{"compound": "TaTi5", "space_group": "#8", "method": "DFT-r2SCAN", "energy of formation [eV/atom]": 0.05}
{"compound": "Br2FK", "space_group": "#123", "method": "r²SCAN+rVV10", "energy of formation [eV/atom]": -1.46}